First-principles data

formula; case; theory; remark; result
Ce-doped t-ZrO2 (P42/nmc, 6.25% Ce on cation sites); film constrained in plane to the (001) net of the polar phase, biaxially strained by -3%, own lowest-energy orientation, alloy modeled by one Zr30Ce2O64 SQS; LDA; the same calculation in r2SCAN+rVV10 missed its lab check; "εr^S (static, mean) 33.8; mechanically clamped static dielectric constant in the film's thickness direction, with the fourfold axis in that direction 21.0; lowest eigenvalue of the clamped static dielectric tensor 21.0; intermediate principal value of the clamped static dielectric tensor 37.0; highest principal static relative permittivity at constant strain 43.4"
Co(CH2CHCH2)(CO)3 adsorbed on Co/Si-terminated CoSi2(110); -; detailed balance with unit sticking on optB88-vdW//rev-vdW-DF2; the same calculation in rev-vdW-DF2 missed its lab check on binding energies; "log10 k_des (s⁻¹) at 200 °C 10.6; log10 k_des (s⁻¹) at 300 °C 11.6; log10 k_des (s⁻¹) at 400 °C 12.4"